{"formula": "ScVN2", "sg": "R-3m", "xc": "r2SCAN", "rigidity modulus [GPa]": 180, "Young's modulus of elasticity [GPa]": 433, "Poisson's ratio": 0.20, "ρ_calc [g/cm3]": 5.14, "bulk modulus B [GPa]": 239, "A^U": 0.02}
{"formula": "NaPuWO4(SeO4)", "sg": "I-4", "xc": "r2SCAN shifted to the HSE06 gap", "photon energy at which the direct absorption coefficient reaches 1 μm⁻¹ [eV]": 2.99, "calculated onset energy in excess of the band gap E_g [eV]": 0.06, "photon energy at which the direct absorption coefficient reaches 10 μm⁻¹ [eV]": 5.15, "coefficient of direct absorption for 589 nm light [per μm]": 0.00, "ideal solar cell efficiency for a 0.5 μm thick absorber with direct absorption only [%]": 3.7}
{"formula": "AgCoRb2H6", "sg": "P-3m1", "xc": "r2SCAN", "electron occupation of the 4p subshell per rubidium atom": 6.0, "occupied Rb 4p band center relative to the valence band maximum [eV]": -10.96, "electron occupation of the 3d subshell per cobalt atom": 8.0, "occupied Co 3d band center relative to the valence band maximum [eV]": -0.74, "electron occupation of the 4d subshell per silver atom": 9.8, "occupied Ag 4d band center relative to the valence band maximum [eV]": -3.30}
{"formula": "C17H12Cl2FeO", "sg": "P-1", "xc": "r2SCAN+rVV10", "mean atoms-in-molecules (AIM) basin volume for Fe [Å^3]": 10.2, "mean atoms-in-molecules (AIM) basin volume for H [Å^3]": 6.1, "mean atoms-in-molecules (AIM) basin volume for C [Å^3]": 10.1, "mean atoms-in-molecules (AIM) basin volume for O [Å^3]": 17.5, "mean atoms-in-molecules (AIM) basin volume for Cl [Å^3]": 29.4}
{"formula": "BiYO2S", "sg": "P21/m", "xc": "r2SCAN", "second-order elastic constant C44 [GPa]": 54.3, "second-order elastic constant C55 [GPa]": 39.0, "second-order elastic constant C66 [GPa]": 21.8, "second-order elastic constant C15 [GPa]": -5.1, "second-order elastic constant C25 [GPa]": -7.4, "second-order elastic constant C35 [GPa]": -17.4}
{"formula": "SnRu5Zr2Si2", "sg": "P4/mbm", "xc": "r2SCAN", "reflectivity for light of wavelength 450 nm [%]": 52, "reflectivity for light of wavelength 550 nm [%]": 50, "reflectivity for light of wavelength 633 nm [%]": 50, "reflectivity for light of wavelength 650 nm [%]": 51}
{"formula": "AlAuBr5", "sg": "C2/c", "xc": "r2SCAN+rVV10", "mean atoms-in-molecules (AIM) basin volume for Au [Å^3]": 24.2, "mean atoms-in-molecules (AIM) basin volume for Al [Å^3]": 5.5, "mean atoms-in-molecules (AIM) basin volume for Br [Å^3]": 37.5}
{"formula": "Ni4MnSb", "sg": "C2/m", "xc": "r2SCAN", "d_NN(Ni–Ni) [Å]": 2.51, "closest Mn–Ni contact distance [Å]": 2.54, "closest Ni–Sb contact distance [Å]": 2.58}